formula & system & method & remark & result \\
\hline
amorphous phase of SnO$_2$ & reaction Sn-O + HF → Sn-F + H-O of one molecule with one Sn-O bond, after reaction at a single typical 2.05 Å bond, target Sn originally 6-fold coordinated by O, leaving O 3-fold by Sn at 102° and 130° to the bond & r²SCAN+rVV10 & a learned potential made the glass; other bonds change too; the molecule falls apart with no barrier; the attacked bond doesn't fully break & distance from the attacked Sn to the leaving O 2.51 Å; distance from the attacked Sn to the molecule's F 2.15 Å; distance from the molecule's F to the transferred H 1.81 Å; distance from the leaving O to the transferred H 0.98 Å \\
a shorted capacitor of polar (Pca21) Hf0.5Zr0.5O2 (111) between Ru(0001) electrodes & 6 cation planes thick, ordered alloy, hcp Ru strained to fit the film, abrupt single-domain model, polarization counted from cubic fluorite, polarized from bottom to top, with one added H atom in the top electrode, one per 45 Å², neutral cell & r²SCAN+rVV10 & not checked against measurements & formation energy of the added H (relative to H2 at 0 K, uncorrected) 0.13 eV; number of electrons that the defect gives the bottom electrode's own atoms (Bader) 0.01; number of electrons that the defect gives the top electrode's own atoms (Bader) -0.18; Bader charge of the added H -0.18 e; depth of the added H past the electrode's first metal plane 0.70 Å \\
Mg_Ti–V_O pair at a (100)-oriented 180° domain wall of tetragonal PbTiO$_3$ & with a and b clamped to SrTiO3, charge 0, defect at (0.5, 0.5, 0.5) and (0.5, 0, 0.5) of the non-polar parent's cell, one defect per 65 Å² of wall & r²SCAN on r²SCAN+rVV10 geometries & not checked against measurements & binding energy to the wall (positive if they attract) 0.480 eV; size of its energy difference between the two domains 0.001 eV \\
melt-quenched amorphous InGaZnO$_4$ (quench rate 270 K/ps) & O atom (bonded to 1 In, 1 Ga and 1 Zn; 2.79 Å from the defect) at an O vacancy holding one H (charge -1; as H on metal; the missing O was bonded to 2 In and 1 Ga; nearest metals Zn at 1.5 Å, In at 1.9 Å, Zn at 2.1 Å, Zn at 2.6 Å and Ga at 3.0 Å) & r2SCAN meta-GGA & not checked against measurements; a learned potential made the glass; metals trap two of the electrons, and in HSE06 such forms are almost never as stable as charge +1; includes a lasting rearrangement of the glass; without the cell's charged background, about 0.2 eV higher per unit of positive charge; with the core hole its sign may differ & initial-state O 1s binding-energy shift (relative to its element's mean in the defect-free film) 0.03 eV; initial-state O 1s binding-energy shift (relative to the same atom without the defect) 0.41 eV \\
phosphosilicate glass (P/Si molar ratio 0.125, simulated as Si$_{32}$P$_4$O$_{74}$) & reaction P-O + HCl → P-Cl + H-O of one molecule with one P-O bond, lowest identified by screening such bonds & r²SCAN+rVV10 & barely checked against measurements; the glass is a bond-switching model; probably about 0.2 eV too low, to judge by coupled cluster on molecules; a higher saddle may lie on the way & transition-state energy (relative to the free gas and the empty glass) 1.19 eV \\
indium antimonide-I & substitutional tellurium on the antimony site (Te$_{Sb}$) & r²SCAN+rVV10 & - & Bader charge of the Te atom (defect charge +1) -0.65 e \\
amorphous In-Zn oxide (In:Zn = 1:3) & Zn atom (bonded to 5 O; to 3 O without the defect; 3.73 Å from the defect) at an O vacancy holding one H (charge -1; as H on metal; the missing O was bonded to 1 In and 3 Zn; nearest metals Zn at 1.9 Å, Zn at 2.0 Å, Zn at 2.1 Å, In at 2.1 Å and Zn at 3.0 Å) & HSE06 on r²SCAN geometries & such values missed their lab check; a learned potential made the glass; it may ionize in a larger cell; metals trap two of the electrons, and in HSE06 such forms are almost never as stable as charge +1 & quadrupole coupling C_Q of ⁶⁷Zn 16.6 MHz \\
Cl in place of one Ta atom 4.6 Å below the Ta(110) surface & Cl relaxes off the site & rev-vdW-DF2 & this method missed its lab check on pure metals & substitution energy (Cl taken from gaseous HCl minus ½ H2, Ta returned to solid Ta) 2.17 eV \\
the reaction AlH(acac)* → Al(acac)* + H* on Co(0001) & acac: acetylacetonate & harmonic transition-state theory on r²SCAN+rVV10//rev-vdW-DF2 & the same calculation in rev-vdW-DF2 missed its lab check on barriers & log10 of the backward rate constant in s⁻¹ (300 °C, per site at unit coverages) 11.8 \\
reaction Ru(acac)3* → Ru(CH3C(O)CC(CH3)O)(acac)2* + H* on Ru/Si-terminated CsCl-type RuSi(110) & acac: acetylacetonate & harmonic transition-state theory on RPBE//rev-vdW-DF2 & the barrier may be too low, as DFT didn't follow the whole path; the reactant is unbound in this method, so this means little & log10 of the forward rate constant in s⁻¹ (200 °C) 5.8; log10 of the forward rate constant in s⁻¹ (300 °C) 7.3; log10 of the forward rate constant in s⁻¹ (400 °C) 8.3 \\
free-standing (100) slab of tetragonal (P42/nmc) Hf$_{0.5}$Zr$_{0.5}$O$_2$ with 8 cation layers & orientation given for a 3.6 Å × 3.6 Å × 5.2 Å cell, alternating hafnium and zirconium planes, biaxial strain ε = +1.5%, bare surfaces & r²SCAN+rVV10 & this method missed its lab check; the film left that phase as it relaxed, and what it became depends on the search & change from the bulk in the spacing between cation layers 1 and 2 (counted from the surface, mean of both faces) -37.0 %; change from the bulk in the spacing between cation layers 2 and 3 (counted from the surface, mean of both faces) 40.5 %; change from the bulk in the spacing between cation layers 3 and 4 (counted from the surface, mean of both faces) -28.5 %; change from the bulk in the spacing between cation layers 4 and 5 (counted from the surface, mean of both faces) 34.7 % \\
cubic MgO (110) slab model (rock salt, Fm-3m, 10 cation layers, no substrate) & 2×2 lateral supercell (A = 50 Å²), top and bottom surfaces each carrying 7 H$_2$O & one-shot HSE06 on r²SCAN+rVV10 orbitals and geometries & this method missed its lab check; some molecules are loosely bound and turn easily; sensitive to the arrangement of H; the k-mesh can miss a band edge & ionisation energy (from the bulk band edge, mean of both faces) 7.91 eV \\